EtOH adsorbed on hydroxylated α-Al2O3(0001), with 5.1 terminal OH and 5.1 bridging OH per nm² (molecular adsorbate, areal density 0.73 nm⁻²) was studied in ωB97M-V//r²SCAN+rVV10 (remark: not checked against measurements; a bond of the surface opens), where its binding energy to the surface (negative if bound) equals -1.21 eV.
the aqueous-phase addition reaction [WO4]²⁻ + C6H6O3 → [WO3(C6H5O3)(OH)]²⁻ (ligand, in any protonation state: maltolate) was studied in ωB97M-V/SMD//B3LYP-D4 with 12 explicit outer waters plus a DLPNO-CCSD(T) correction found without them (remark: not checked against measurements, and ωB97M-V/SMD's mean absolute error on binding constants is 2.5 log units), where its log K value for the reaction at 25 °C equals 2.7.
The band of the C-C stretch of CH3 bonded to C (the lower in wavenumber of 2 such; one mode per cell) at the reacting site after the step AsH2C(CH3)3(g) → AsHC(CH3)3* + H* (at two bonded surface atoms (bare Al and bare As)) on bare AlAs(110) (1.4 nm² supercell) was studied in r²SCAN+rVV10 (remark: the product may have lower forms), where its harmonic normal-mode frequency equals 822 cm-1 and its harmonic frequency ω of the deuterated analog (D for H) equals 713 cm-1.
Lu on Hf's site next to S on O's site in monoclinic HfO2 [P21/c] (in its lowest form at each charge) was studied in DD-r²SCAN (remark: not checked against measurements), where its lowest principal value of the force dipole tensor at defect charge q = -1, Fermi level at the top of the valence band (positive when it dilates the crystal) equals 1.0 eV, its intermediate principal value of the elastic dipole tensor (positive = expansive) for charge state -1, Fermi level at the VBM equals 15.7 eV and its largest elastic dipole eigenvalue at charge -1, Fermi energy at the valence-band maximum (positive if the lattice expands) equals 29.5 eV.
Within r²SCAN+rVV10, the reaction W(NtBu)2(NMe2)2 → W(NtBu)2(NMe2)* + NMe2* (dissociative adsorption) on TiN(100) clean surface (surface cell area 1.16 nm²) (remark: crowded by its periodic images) is found to have a Bader partial charge of the reacting titanium atom at the transition state of 1.90 e, a Bader partial charge of the reacting tungsten atom at the transition state of 1.88 e and a Bader partial charge of the reacting nitrogen atom at the transition state of -1.20 e.
Within RPBE at r²SCAN's lattice, the point defect Al(La) in A-La2O3 (charge -1, Cs but nearly C3v symmetry, local vibrational mode: the 2nd highest of 4) (remark: its lab check passed, but had no case like this) is found to have a mode frequency (harmonic) of 663 cm-1.
the fourth intermediate in the aqueous cleavage of the Si-Ge bond of SiF3-Ge(GeH3)3 (a cluster model of SiGe) by OH⁻ (3 further explicit waters, etchant at 1 mol/L, associative path; at this point: with the bond broken and a new group on the center) was studied in B3LYP-D4/C-PCM, where its Si-Ge bond distance (bond to the leaving group) equals 5.144 Å.
The etch step (*Ge)2(*GeH)Ge(SH) + HCl(g) → (*Ge)(*GeH)GeCl(SH) + *GeH (HCl breaking the Ge-Ge back bond) on Ge(100)-(2×1), with one SH and one H on each dimer, and every SH on the same side of the row (at a site where one Ge atom starts bonded to S at 2.26, Ge at 2.45, Ge at 2.46, Ge at 2.50 Å, 1.28 nm² cell) was studied in RPBE//r²SCAN+rVV10 (remark: not checked against measurements), where its initial-state adsorption energy E_ads (negative values indicate binding) equals 0.19 eV, its ΔE from the separated reactants to the product equals 0.93 eV and its E_rxn at the lowest-energy site found, separated reactants → product equals 0.87 eV.
Co(acac)2 on the Al/Co-terminated CoAl(110) surface (acac: acetylacetonate) was studied in rev-vdW-DF2 (remark: the program warned about an electronic state), where its Co–C bond length in the adsorbate equals 2.00 Å.
Within r²SCAN+rVV10, a single C adatom on Os(0001) (remark: this method missed its lab check on barriers) is found to have an adatom migration barrier for hopping in the most favorable direction of 0.908 eV.
the aqueous conversion of [In(C3H4N2)2(OH)(H2O)3]²⁺ (octahedral, singlet, ligand bound by 2 ring N, protonated at ring N ×2) to [In(C3H4N2)2(OH)(H2O)2]²⁺ (trigonal bipyramidal, singlet, ligand bound by 2 ring N, protonated at ring N ×2) (balanced by liquid water; ligand, in any protonation state: pyrazole) was studied in LC-ωPBE-D3(BJ)/SMD//B3LYP-D4 with no outer waters (remark: not checked against measurements), where its ΔG°(25 °C) equals 15.8 kJ/mol.
Within HSE06, the point defect O(i) in ordered ZnSe0.25S0.75 [P-43m, No. 215] (alloy with ordered site occupancies) is found to have a nearest-neighbour O–S distance, charge state +2 of 1.58 Å, a nearest-neighbour O–S distance, charge state +1 of 1.56 Å, a nearest-neighbour O–S distance, charge state 0 of 1.66 Å and a nearest-neighbour O–Zn distance, charge state -2 of 1.98 Å.
ring fragment cyclo[C(CH3)(NCH3)N(CH3)SiH2] on Ni/Si-terminated NiSi(010), axes b < a < c was studied in optB88-vdW//rev-vdW-DF2 (remark: the same calculation in rev-vdW-DF2 missed its lab check; a bond is so stretched that an adsorbate may be little more than its pieces; some starts fell apart, so it may be short-lived), where its E_form using CH4, NH3, SiH4 and H2 gases as references equals 2.69 eV.
Within rev-vdW-DF2, the reaction MoO2(acac)2* → MoO2(CH3C(O)CHC(CH2)O)(acac)* + H* on Mo(321) precovered with 1.2 acac per nm² (1.67 nm² cell, acac: acetylacetonate) (remark: this method missed its lab check on clean surfaces' barriers; the clean surface was searched harder than the layer; it binds differently on the clean surface) is found to have a transition-state destabilization relative to the clean surface, both energies referenced to the gas (positive = less stable) of 1.34 eV.
The etch step *In + *OH + HCl(g) + H2O(g) → *In-Cl + H2O(g) + H2O(g) (HCl turning OH into H2O, with H2O as the proton's relay) on cubic bixbyite In2O3(111) with a hydroxylated surface of 3.4 bridging OH/nm² (1.78 nm² supercell) was studied in r²SCAN+rVV10 (remark: not checked against measurements; no saddle was found; the barrier from the intact adsorbed state is unknown), where its forward barrier from the starting geometry of the path equals 0.00 eV.
Within binary-encounter-Bethe (BEB) theory on G0W0 levels//ωB97X-D3(BJ), gaseous tBuF (name: tert-butyl fluoride) (remark: not checked against measurements) is found to have an electron-impact total ionization cross section (TICS) at 12 eV of 0.00784 Å², an electron-impact total ionization cross section (TICS) at 15 eV of 0.697 Å², an electron-impact total ionization cross section (TICS) at 20 eV of 3.19 Å², an electron-impact total ionization cross section (TICS) at 30 eV of 7.28 Å², an electron-impact total ionization cross section (TICS) at 50 eV of 11.0 Å² and an electron-impact total ionization cross section (TICS) at 70 eV of 12.0 Å².